Computed values

RPBE//rev-vdW-DF2 gives *SiF3 → *SiF2 + *F over Mo(321) a forward activation barrier from the adsorbed reactant of 0.19 eV.

rev-vdW-DF2 gives the reaction CH2CH2I* → CH2ICH* + H* on W(110) (remark: this method missed its lab check; the path may rise further; only an estimate, as no saddle converged) a forward activation barrier from the adsorbed reactant of 0.15 eV.

rev-vdW-DF2 gives the dissociation of adsorbed Ta(NH2)F to adsorbed TaF and NH2 on N-terminated ε-TaN(10-11) (remark: this method missed its lab check) a forward activation barrier from the adsorbed reactant of 0.69 eV.

rev-vdW-DF2 gives the dissociation of adsorbed CH2NH2 into adsorbed CH2NH and H on the Al/Sc-terminated Al3Sc(111) surface (remark: this method missed its lab check) a forward activation barrier from the adsorbed reactant of 1.05 eV.

RPBE//rev-vdW-DF2 gives cyclo[CH2CH2CH2CH2CH2CH]* → cyclo[CH2CH2CH2CH2CHCH]* + H* on Ru(10-15) a forward activation barrier from the adsorbed reactant of 0.11 eV.

r2SCAN+rVV10//rev-vdW-DF2 gives Ir(CO)* → Ir* + CO* on the Si-terminated IrSi(011) surface (b < a < c) (remark: the same calculation in rev-vdW-DF2 missed its lab check) a forward activation barrier from the adsorbed reactant of 1.62 eV.

RPBE//rev-vdW-DF2 predicts that ring cleavage of surface-bound cyclo[C(O)CCCHCHCHCHCH] to give the open-chain species CCCHCHCHCHCHCO* on Cu(111) (remark: a lower path, on which other bonds change too, may exist) has a forward activation barrier from the adsorbed reactant of 1.74 eV.

rev-vdW-DF2 predicts that the reaction CH2CHCH2* → CH2CHCH* + H* on Al/Rh-terminated RhAl(110) (remark: this method missed its lab check) has a forward activation barrier from the adsorbed reactant of 1.05 eV.

rev-vdW-DF2 predicts that Mo(CO)6(ads) → Mo(CO)5(ads) + CO(ads) on hexagonal MoSi2(10-11) (Si termination) (remark: this method missed its lab check) has a forward activation barrier from the adsorbed reactant of 0.90 eV and an apparent activation barrier, referenced to the gas-phase reactant of 0.50 eV.

rev-vdW-DF2 gives the reaction Al(CH3)2BrCl* → Al(CH3)BrCl* + CH3* on Al-terminated Al3Ta(110) (remark: this method missed its lab check; only an estimate, as no saddle converged) a forward activation barrier from the adsorbed reactant of 0.90 eV.

RPBE//rev-vdW-DF2 gives the reaction Mo(NH2)F4* → MoF4* + NH2* on Mo/N-terminated β-Mo2N(001) (remark: the program warned about an electronic state) a forward activation barrier from the adsorbed reactant of 1.06 eV.

optB88-vdW//rev-vdW-DF2 gives the surface step RuO(OH)(ads) → RuO(ads) + OH(ads) on CsCl-structured RuSi(110) with mixed Ru/Si termination (remark: the same calculation in rev-vdW-DF2 missed its lab check) a forward activation barrier from the adsorbed reactant of 0.66 eV.

optB88-vdW//rev-vdW-DF2 predicts that the reaction Al(CH3)I2* → Al(CH3)I* + I* on Al-terminated θ-CuAl2(001) (remark: the same calculation in rev-vdW-DF2 missed its lab check) has a forward activation barrier from the adsorbed reactant of 0.22 eV and an apparent activation barrier, referenced to the gas-phase reactant of -1.82 eV.

rev-vdW-DF2 predicts that Al(CH3)F* → AlF* + CH3* on Al-terminated γ-TiAl(110) (remark: this method missed its lab check; only an estimate, as no saddle converged; the top lies below the separated reactants or products) has a forward activation barrier from the adsorbed reactant of 0.53 eV.

optB88-vdW//rev-vdW-DF2 gives the dissociation of AlH(N(CH3)3)* into Al(N(CH3)3)* and H* on Al/Ni-terminated NiAl(110) (remark: the same calculation in rev-vdW-DF2 missed its lab check) a forward activation barrier from the adsorbed reactant of 0.31 eV.

r2SCAN+rVV10//rev-vdW-DF2 predicts that cyclo[CH2CH2CH2CH2CH]* → cyclo[CH2CH2CH2CHCH]* + H* on Ir(211) (remark: the same calculation in rev-vdW-DF2 missed its lab check) has a forward activation barrier from the adsorbed reactant of 0.02 eV.

optB88-vdW//rev-vdW-DF2 gives the reaction AlF2* → AlF* + F* on Al/Ir-terminated IrAl(110) (remark: the same calculation in rev-vdW-DF2 missed its lab check) a forward activation barrier from the adsorbed reactant of 0.97 eV.

optB88-vdW//rev-vdW-DF2 gives the reaction H2* → 2 H* on Si-terminated HfSi(210) (axes b < c < a) (remark: the same calculation in rev-vdW-DF2 missed its lab check) a forward activation barrier from the adsorbed reactant of 0.62 eV and an apparent activation barrier, referenced to the gas-phase reactant of 0.25 eV.

RPBE//rev-vdW-DF2 gives cobalt–ligand bond scission Co(CH3CH(CH2)NC(CH3)NCH(CH3)CH3)* → Co* + CH3CH(CH2)NC(CH3)NCH(CH3)CH3* on Al/Co-terminated CoAl(110) (remark: the program warned about an electronic state; the barrier may be far too high, as the path may not begin at the reactant's lowest pose; DFT didn't follow the whole path) a forward activation barrier from the adsorbed reactant of 1.17 eV.

RPBE//rev-vdW-DF2 predicts that the reaction Ti(CH3)(Cp)* → Ti(Cp)* + CH3* on N/Ti-terminated TiN(100) (remark: the saddle has no imaginary mode on a rigid slab) has a forward activation barrier from the adsorbed reactant of 1.02 eV.

RPBE//rev-vdW-DF2 gives cleavage of oxygen from surface-bound OSiO, with SiO and O both staying adsorbed, on tetragonal WSi2(112) terminated by silicon (remark: the surface itself rearranges) a forward activation barrier from the adsorbed reactant of 1.00 eV.

RPBE//rev-vdW-DF2 gives the reaction MoH2(Cp)* → MoH2* + (Cp)* on Si-terminated Mo3Si(110) a forward activation barrier from the adsorbed reactant of 2.47 eV.

r2SCAN+rVV10//rev-vdW-DF2 predicts that the reaction Ti(CH3)(Cp)* → Ti(Cp)* + CH3* on Si-terminated TiSi(210) (axes b < c < a) (remark: the same calculation in rev-vdW-DF2 missed its lab check) has a forward activation barrier from the adsorbed reactant of 1.16 eV.

r2SCAN+rVV10//rev-vdW-DF2 predicts that dissociation of adsorbed AlH2(N(CH3)2) into adsorbed AlH(N(CH3)2) and an adsorbed H atom on the Al-terminated (110) surface of Al3Ti (remark: the same calculation in rev-vdW-DF2 missed its lab check) has a forward activation barrier from the adsorbed reactant of 0.43 eV and an apparent activation barrier, referenced to the gas-phase reactant of -2.09 eV.